Calculated properties

* ScCu2InO4 (No. 164): DFT (r2SCAN) calculated energy gap 1.1 eV